tetragonal Mg₂ZnBN₃ [I4/mmm, tetragonal]; DFT-LDA (remark: doubtful: it includes the strain energy of another functional's geometry); mixing energy relative to Mg₃BN₃ and Zn₃BN₃ in the P4/mmm structure: -19.59 meV/atom